DFT results

Within r2SCAN meta-GGA, CaIn₂TiO₆ [R3, #146] (evaluated at temperature T = 600 K) is found to have a phonon frequency at which cumulative κ_lat reaches 50% of the total of 62 cm-1 and a phonon frequency at which cumulative κ_lat reaches 90% of the total of 144 cm-1.
Ca₃Ga₂Sn₂SiO₁₂ [I4₁/acd, #142] (evaluated at temperature T = 600 K) was studied in r2SCAN meta-GGA, where its phonon frequency at which cumulative κ_lat reaches 50% of the total equals 63 cm-1 and its phonon frequency at which cumulative κ_lat reaches 90% of the total equals 181 cm-1.
Within r2SCAN meta-GGA, orthorhombic copper(II) tantalate [Pmmm, #47] (evaluated at temperature T = 600 K) is found to have a phonon frequency at which cumulative κ_lat reaches 50% of the total of 75 cm-1 and a phonon frequency at which cumulative κ_lat reaches 90% of the total of 140 cm-1.
Within r2SCAN+U, MgScMoO4 [Imma] (at 300 K) is found to have a phonon frequency at which cumulative κ_lat reaches 50% of the total of 72 cm-1 and a phonon frequency at which cumulative κ_lat reaches 90% of the total of 158 cm-1.
Within r2SCAN+rVV10, TlSmSe₂ [R3̄m, #166] (evaluated at temperature T = 300 K) is found to have a phonon frequency at which cumulative κ_lat reaches 50% of the total of 37 cm-1 and a phonon frequency at which cumulative κ_lat reaches 90% of the total of 143 cm-1.
Within r2SCAN meta-GGA, CuMg₁₄AlO₁₆ [Pmmm, #47] (evaluated at temperature T = 300 K) is found to have a phonon frequency at which cumulative κ_lat reaches 50% of the total of 85 cm-1 and a phonon frequency at which cumulative κ_lat reaches 90% of the total of 349 cm-1.
Sr2CaF6 [Immm] (at 600 K) was studied in r2SCAN meta-GGA, where its phonon frequency at which cumulative κ_lat reaches 50% of the total equals 68 cm-1 and its phonon frequency at which cumulative κ_lat reaches 90% of the total equals 221 cm-1.
Within r2SCAN meta-GGA, Mg₆CdZnO₈ [P4/mmm, #123] (evaluated at temperature T = 600 K) is found to have a phonon frequency at which cumulative κ_lat reaches 50% of the total of 75 cm-1 and a phonon frequency at which cumulative κ_lat reaches 90% of the total of 318 cm-1.
NaLiAl2Te4 [I-4] (at 300 K) was studied in r2SCAN+rVV10, where its phonon frequency at which cumulative κ_lat reaches 50% of the total equals 25 cm-1 and its phonon frequency at which cumulative κ_lat reaches 90% of the total equals 82 cm-1.
MgZnSi₂P₄ [I4̄, #82] (evaluated at temperature T = 300 K) was studied in r2SCAN meta-GGA, where its phonon frequency at which cumulative κ_lat reaches 50% of the total equals 54 cm-1 and its phonon frequency at which cumulative κ_lat reaches 90% of the total equals 145 cm-1.
Within r2SCAN meta-GGA, Sc3GaO6 [R-3] (at 300 K) is found to have a phonon frequency at which cumulative κ_lat reaches 50% of the total of 85 cm-1 and a phonon frequency at which cumulative κ_lat reaches 90% of the total of 219 cm-1.
Sr3TaP3O [Pnma] (at 300 K) was studied in r2SCAN+rVV10, where its phonon frequency at which cumulative κ_lat reaches 50% of the total equals 39 cm-1 and its phonon frequency at which cumulative κ_lat reaches 90% of the total equals 77 cm-1.
Within r2SCAN meta-GGA, GaCr₄Se₈ [F4̄3m, #216] (evaluated at temperature T = 600 K) is found to have a phonon frequency at which cumulative κ_lat reaches 50% of the total of 40 cm-1 and a phonon frequency at which cumulative κ_lat reaches 90% of the total of 87 cm-1.
magnesium wolframate (MgWO₄) [P2/c, #13] (evaluated at temperature T = 300 K) was studied in r2SCAN meta-GGA, where its phonon frequency at which cumulative κ_lat reaches 50% of the total equals 62 cm-1 and its phonon frequency at which cumulative κ_lat reaches 90% of the total equals 263 cm-1.
SrCuAs [P63/mmc] (at 300 K) was studied in r2SCAN meta-GGA, where its phonon frequency at which cumulative κ_lat reaches 50% of the total equals 67 cm-1 and its phonon frequency at which cumulative κ_lat reaches 90% of the total equals 128 cm-1.
Within r2SCAN+rVV10, tetragonal bismuth(III) oxychloride (evaluated at temperature T = 300 K) is found to have a phonon frequency at which cumulative κ_lat reaches 50% of the total of 56 cm-1 and a phonon frequency at which cumulative κ_lat reaches 90% of the total of 327 cm-1.
Within r2SCAN meta-GGA, Lu2MnS4 [Fd-3m] (at 300 K) is found to have a phonon frequency at which cumulative κ_lat reaches 50% of the total of 29 cm-1 and a phonon frequency at which cumulative κ_lat reaches 90% of the total of 81 cm-1.
AgMn₂InS₄ [I4̄2m, #121] (evaluated at temperature T = 300 K) was studied in r2SCAN meta-GGA, where its phonon frequency at which cumulative κ_lat reaches 50% of the total equals 31 cm-1 and its phonon frequency at which cumulative κ_lat reaches 90% of the total equals 109 cm-1.
Cu₂GaCrO₄ [P3̄m1, #164] (evaluated at temperature T = 300 K) was studied in r2SCAN+U, where its phonon frequency at which cumulative κ_lat reaches 50% of the total equals 69 cm-1 and its phonon frequency at which cumulative κ_lat reaches 90% of the total equals 217 cm-1.
MgTaMoO6 [P42nm] (at 300 K) was studied in r2SCAN+U, where its phonon frequency at which cumulative κ_lat reaches 50% of the total equals 77 cm-1 and its phonon frequency at which cumulative κ_lat reaches 90% of the total equals 250 cm-1.
Within r2SCAN+rVV10, PtTe [R-3m] (at 300 K) is found to have a phonon frequency at which cumulative κ_lat reaches 50% of the total of 38 cm-1 and a phonon frequency at which cumulative κ_lat reaches 90% of the total of 68 cm-1.
La₆WO₁₂ [R3̄, #148] (evaluated at temperature T = 300 K) was studied in r2SCAN meta-GGA, where its phonon frequency at which cumulative κ_lat reaches 50% of the total equals 53 cm-1 and its phonon frequency at which cumulative κ_lat reaches 90% of the total equals 133 cm-1.
Within r2SCAN meta-GGA, Zr2Te [Pnma] (at 600 K) is found to have a phonon frequency at which cumulative κ_lat reaches 50% of the total of 49 cm-1 and a phonon frequency at which cumulative κ_lat reaches 90% of the total of 118 cm-1.
Within r2SCAN meta-GGA, Na₂Cu₂Si₄O₁₁ [P1̄, #2] (evaluated at temperature T = 600 K) is found to have a phonon frequency at which cumulative κ_lat reaches 50% of the total of 74 cm-1 and a phonon frequency at which cumulative κ_lat reaches 90% of the total of 458 cm-1.